First-principles data

formula  system  functional  remark  result
SiF2/Ru(0001) adsorption system  -  rev-vdW-DF2  -  ΔZPE of adsorption 0.05 eV; Bader charge on the adsorbate (net) 0.16 e; work function change upon adsorption at one adsorbate per 1.02 nm² 0.45 eV; top harmonic vibrational frequency of the adsorbed species 829 cm⁻¹
reaction Ti(N(CH3)2)2(Cp)* → Ti(N(CH3)2)(Cp)* + N(CH3)2* on Si-terminated TiSi(210) (axes b < c < a)  -  harmonic transition-state theory on optB88-vdW//rev-vdW-DF2  the same calculation in rev-vdW-DF2 missed its lab check on barriers  200 °C forward rate constant, log10(k/s⁻¹) 10.3; 300 °C forward rate constant, log10(k/s⁻¹) 10.9; 400 °C forward rate constant, log10(k/s⁻¹) 11.3; base-10 logarithm of the per-site reverse rate constant in s⁻¹ at 300 °C and unit coverages 9.0
Σ53 (6-41)[11-2] symmetric tilt grain boundary in fcc Rh  -  RPBE  the same calculation in r2SCAN missed its lab check  specific grain boundary energy 1.336 J/m²
Hf0.5Zr0.5O2 in the monoclinic P21/c phase with cation-site fractions of 3.12% La and 3.12% Ga and a compensating O-site vacancy fraction of 1.56%  stress-free, one quasi-random Hf15Zr15LaGaO63 cell  HSE06 on r²SCAN+rVV10 geometries  not checked against measurements  energy above the polar orthorhombic phase (Pca2_1) -48.9 meV per formula unit
free pair of neutral silicon and iridium atoms  lowest electronic state found  scalar-relativistic r²SCAN  -  highest occupied one-electron energy level at an internuclear separation of 1.2 Å -4.35 eV; highest occupied one-electron energy level at an internuclear separation of 1.3 Å -4.62 eV; highest occupied one-electron energy level at an internuclear separation of 1.4 Å -4.89 eV; highest occupied one-electron energy level at an internuclear separation of 1.5 Å -4.69 eV; highest occupied one-electron energy level at an internuclear separation of 1.6 Å -4.53 eV; highest occupied one-electron energy level at an internuclear separation of 1.8 Å -5.23 eV
gaseous TaF4(NEtMe)  -  PBE0-D3(BJ)  -  dipole moment 4.36 D; orbital energy of the HOMO -7.91 eV; calculated ε_LUMO − ε_HOMO 6.07 eV; vibrational zero-point energy 313.8 kJ mol⁻¹; standard molar entropy at 298 K 469 J/(mol K); harmonic wavenumber of the strongest infrared band 635 cm⁻¹
H/Ge(100)-(2×1) (1 H per dimer atom) vs a-SiO2 (OH density 4.1 nm⁻²)  initial uptake of Ge2H6 with no inhibitor, precursor at 10 Pa  transition-state theory on HSE06-D3(BJ)//r²SCAN+rVV10 (no better than guessing on published processes)  r2SCAN+rVV10 missed its lab check on sticking probabilities; first steps on ideal surfaces, not a film's selectivity; one patch of a glass that a learned potential made; the slab has a lower form; this approach missed its lab check on selectivity; uptake on H-terminated Ge may be too low  log10(uptake rate on H-terminated Ge / uptake rate on SiO2) at 400 °C 0.4; log10(uptake rate on H-terminated Ge / uptake rate on SiO2) at 500 °C 0.4; log10(uptake rate on H-terminated Ge / uptake rate on SiO2) at 600 °C 0.4
clean Si(001)-2×1  reaction GeCl2(g) → GeCl2* (addition to dangling bonds; the Ge atom bridges the two sites) at neighbouring atoms of two dimers in one row (bare Si and bare Si), 2.36 nm² cell  r²SCAN+rVV10  this method missed its lab check on barriers; a state with two lone dangling bonds may have a lower, spin-polarized form; no saddle was found  ΔE‡ (from the start of the path) 0.00 eV
dried non-crystalline SiO2 with strained, surface-exposed Si and free OH at an areal density of 1.4 nm⁻²  F atom (in FN; bonded to N; accepting an H bond from O) of reacted NF3 (split into FNO (with O from the slab, with no bond to the surface) and 2 × F (on Si)), coverage 0.69 per nm²  HSE06 ΔSCF on r²SCAN+rVV10 geometries  its lab check passed, but had no case like this; one small patch, and a learned potential made the glass; the surface is metastable, as it has a lower form; other products may be lower; less sure, as electrons probably drifted into a level that the hole pulls down  binding energy Eb of the fluorine 1s level with respect to the vacuum level of the surface without adsorbates (calibrated to one measured line) 690.25 eV
interstitial O at the Σ7 (321)[-111] symmetric tilt grain boundary in CsCl-type NiAl  most stable site, one solute atom per 0.92 nm²  r2SCAN meta-GGA  -  closest O-Al separation at the solute atom 1.81 Å; closest O-Ni separation at the solute atom 1.93 Å; Voronoi volume of the O solute 9.3 Å3
amorphous Si2N2O  reaction Si-O + H2O → Si-OH + H-O of one molecule with one Si-O bond, at one 1.63 Å bond picked for a low transition state, with the attacked Si bonded to 3 O and 1 N, and the leaving O to 2 Si at an angle of 122° to the bond  r²SCAN on r²SCAN+rVV10 geometries  barely checked against measurements; a learned potential made the glass; probably about 0.2 eV too low, to judge by coupled cluster on molecules; the attacked bond doesn't fully break  TS energy (relative to the isolated molecule and bare glass) 0.29 eV; barrier height from the molecule's lowest-energy configuration adjacent to the bond 0.71 eV
magnesium- and tungsten-codoped wurtzite AlN, with 25% and 8.33% of cation sites occupied, respectively  stress-free, one quasi-random Al32Mg12W4N48 cell  r²SCAN+rVV10  -  effective coordination number around Al 3.8; mean Al bond length 1.888 Å; effective coordination number around W 3.9; mean W bond length 1.870 Å; effective coordination number around Mg 3.8; mean Mg bond length 2.049 Å